DFT results

K3MoO3F3 (R3), Cl-on-O substitution (Cl_{O}), substituted fraction x = 1/12 / PBEsol (remark: doubtful: two programs disagree under PBEsol) / maximum site-projected spin moment 0.475 μB
palmierite-type Sr3V2O8, Sn-on-vanadium substitution (Sn_{V}), 12.5% Sn-doped / PBEsol (remark: doubtful: the cell's symmetry or starting geometry may have kept it from a lower structure) / maximum site-projected spin moment 0.256 μB